| Crystal | Symmetry | System | Theory | Remark | Result |
|---|---|---|---|---|---|
| PH3 adsorbed on bare rutile GeO2(110) | - | coverage 0.93 per nm², intact | r2SCAN+rVV10 | not checked against measurements; depends on the slab's thickness | adsorption energy (negative if bound) -1.20 eV |
| non-crystalline Ga2O3 | - | O atom (neighbours Ga at 1.87 Å (which has 4 O), Ga at 1.90 Å (5 O), Ga at 1.96 Å (4 O); 2.37 Å from the defect) at interstitial H (charge -1; as H on metal; nearest metals Ga at 1.7 Å, Ga at 1.9 Å, Ga at 2.8 Å, Ga at 3.2 Å and Ga at 3.3 Å) | r2SCAN meta-GGA | such values missed their lab check; a learned potential made the glass; usually not the lowest form at this charge | ¹⁷O quadrupole coupling constant (C_Q) 4.30 MHz; ηQ 0.47 |
| polar orthorhombic (Pca21) Hf0.5Zr0.5O2 with Ba on 3.12% of the cation sites and compensating vacancies on 1.56% of the O sites | - | (001) film at +1% biaxial strain, one quasi-random Zr16Hf15BaO63 cell, uniform polarization reversal with the polar and spacer layers swapping roles | HSE06 on r2SCAN+rVV10 geometries | - | computed bandgap (at the transition state) 5.17 eV |
| gas-phase reaction WCl5(NMe2) → WCl5 + NMe2 | - | - | a collision-limit estimate on ωB97M-V//PBE0-D3(BJ) | not checked against measurements; unsure, as CCSD(T) disagrees; spin-orbit coupling is treated only roughly | log10 of the upper limit to the high-pressure-limit rate constant (s⁻¹) at 200 °C -0.3 |
| GaAl3P4 | P-43m | Sb on Al's site, an ordered alloy | r2SCAN meta-GGA | - | number of unpaired electrons in the +2 charge state 0.0; number of unpaired electrons in the +1 charge state 1; number of unpaired electrons in the 0 charge state 0.0; μ_Sb in the PAW sphere at defect charge state q = +1 0.10 μB |
| alpha-Al2O3 | - | C–Mg complex (CAl–MgAl), charge +3, C1 symmetry, local vibrational mode: the 3rd highest of 3, mostly of atoms other than the defect's C | HSE06 at r2SCAN's lattice | its lab check passed, but had no case like this; the ground state's spin is unsure | harmonic vibrational wavenumber 1087 1/cm |
| monoclinic ZrO2 | - | C–Nb complex (CO–NbZr), charge 0, spin 1/2, on the O site with 4 Zr at a mean 2.21 Å, about C1 symmetry, nucleus: Zr with 6 O at 2.04 to 2.29 Å and 1 C at 2.38 Å, 2.38 Å from the atom with the most spin | DD-PBE0 on HSE06 geometries | hardly checked against measurements for such a metal; this charge is never the stable one; the isotropic part is numerically unsure by about 3 MHz; the isotropic part lacks core polarization | a_iso(⁹¹Zr) -49.0 MHz |
| [Pb(C5H7O2)(OH)] species in an aqueous medium | - | trigonal pyramidal, singlet, ligand bound by 2 carbonyl O; ligand, in any protonation state: acetylacetonate | B3LYP-D4/C-PCM with 12 explicit outer waters | - | mean bond length from Pb to the ligand's carbonyl O 2.367 Å; mean Pb–O(hydroxo) distance 2.252 Å; total number of HBs donated to the outer solvating waters 1; total number of HBs accepted from the outer solvating waters 4 |